Computed values

[r2SCAN+rVV10] Ni(111) in contact with rutile-structured SnO2(100) (remark: this method failed a lab check: a work of adhesion's change between two substrates): work of separation = 1.86 J/m², work of adhesion (at most twice the metal's surface energy) = 1.86 J/m², contact angle = 104 degrees